Simulation summary

Q: What does r2SCAN+U give for KFe2F6 [Imm2]?
A: The net moment is 0.11 μB per atom.

Task: estimate the r²SCAN result for Ag2TcBr6 [Fm-3m].
Answer: net moment 0.00 μB per atom

Task: estimate the HSE06 result for CaB2O4 [P21/c].
Answer: net moment 0.00 μB per atom

Task: estimate the PBE result for Pd3Pb2S2 [Cmmm].
Answer: net moment 0.00 μB per atom

Task: estimate the PBEsol result for CsMn2Sb2 [I4/mmm].
Answer: net moment 0.00 μB per atom

Task: estimate the PBE result for Ba3Tm4O9 [R32] (remark: 4f moments left out).
Answer: net moment 0.00 μB per atom

Q: What does r²SCAN give for Mg2IrAu [Fm-3m]?
A: The net moment is 0.00 μB per atom.

Q: What does r2SCAN+rVV10 give for RbTlAc2Te4 [R-3m]?
A: The net moment is 0.00 μB per atom.

Q: What does r2SCAN+rVV10 give for 6H-PbI2 [P3m1]?
A: The net moment is 0.00 μB per atom.

Q: What does r²SCAN give for Ca2La3Sb3As [P63/mcm]?
A: The net moment is 0.05 μB per atom.

Q: What does r²SCAN give for LaPO4 [I-42m]?
A: The net moment is 0.00 μB per atom.

Q: What does r²SCAN give for Cs2CaCl4 [I4/mmm]?
A: The net moment is 0.00 μB per atom.

Q: What does r2SCAN+rVV10 give for Li2VCl4 [Imma]?
A: The net moment is 0.00 μB per atom.

Task: estimate the PBE result for NbBr4 [C2/m].
Answer: net moment 0.00 μB per atom

Q: What does r²SCAN give for LaIr3Zn2 [P6/mmm]?
A: The net moment is 0.00 μB per atom.

Task: estimate the r²SCAN result for KNdO2 [R-3m] (remark: 4f moments left out).
Answer: net moment 0.00 μB per atom

Q: What does r2SCAN+U give for Li3CoO4 [Cmmm]?
A: The net moment is 0.00 μB per atom.

Task: estimate the r²SCAN result for Mn2FeSe4 [I-42m].
Answer: net moment 0.57 μB per atom

Task: estimate the r²SCAN result for Sr2LaSbO6 [P21/c].
Answer: net moment 0.00 μB per atom

Q: What does r2SCAN+rVV10 give for BaLa2Ni2O7 [I4/mmm] (remark: the magnetic order is undecided)?
A: The net moment is 0.17 μB per atom.

Task: estimate the PBE result for Sc2NiSb2 [I-42d].
Answer: net moment 0.00 μB per atom

Task: estimate the r²SCAN result for CoAlSi [P4mm].
Answer: net moment 0.00 μB per atom

Task: estimate the r²SCAN result for Sr2RuP [P4/nmm].
Answer: net moment 0.08 μB per atom

Task: estimate the r²SCAN result for LiPt2In [I4/mmm].
Answer: net moment 0.00 μB per atom